MgSO4 in I-4, -1% uniaxial strain along [001] by DFT (r2SCAN) → energy relative to the unstrained cell 0.125 meV/atom, uniaxial stress, positive in tension -0.161 GPa